{"formula": "TiTaGe2", "sg": "Amm2", "xc": "GGA-PBE", "density of states at the Fermi level [states/eV per atom]": 0.470, "mean Fermi velocity [10⁵ m/s]": 5.861}
{"formula": "SbGa2AlN4", "sg": "P3m1, trigonal", "xc": "GGA-PBEsol", "density of states at the Fermi level [states/eV per atom]": 0.332}
{"formula": "TaMoS2Se2", "sg": "P3m1, trigonal", "case": "under an applied pressure of 3 GPa", "xc": "PBE+D3(BJ)", "density of states at the Fermi level [states/eV per atom]": 0.509}
{"formula": "PtNiGe2", "sg": "Pmn21, orthorhombic", "case": "+3% strain along [001], no Poisson relaxation", "xc": "GGA-PBEsol", "density of states at the Fermi level [states/eV per atom]": 0.383}